Task: estimate the MS-PBEl result for the (110) facet of orthorhombic Sr4Ag (space group Fdd2, No. 43) (10.4 Å thick film).
Answer: vacuum work function 2.49 eV

Q: What does vdW-DF-cx give for the (110) facet of CsCl-type CaPd (space group Pm-3m, No. 221) (14.7 Å thick film)?
A: The vacuum work function is 3.19 eV.

Task: estimate the r2SCAN result for the (11-20) facet of rhombohedral Au2GeSb (space group R-3m, No. 166) (4.0 Å thick film) (remark: doubtful).
Answer: vacuum work function 4.39 eV

Q: What does HSEsol give for the (11-20) facet of rhombohedral Ti3AgTe6 (space group R-3, No. 148) (13.1 Å thick film)?
A: The vacuum work function is 5.12 eV.

Q: What does HISS give for the (101) surface of Mg5Pd4In4 (space group I4/m) (9.9 Å film)?
A: The vacuum work function is 3.75 eV.

Q: What does rVV10 give for a two-dimensional crystal of rhombohedral niobium(IV) sulfide (space group R3m, No. 160) (1L)?
A: The vacuum work function is 5.46 eV.

Task: estimate the r2SCAN result for the (101) surface of Ca5Mg4Y (space group P4/mmm) (3.8 Å film).
Answer: vacuum work function 3.08 eV

Q: What does HSE06 give for the (100) surface of Pd6CuAl2 (space group Fmmm) (4.0 Å film)?
A: The vacuum work function is 5.06 eV.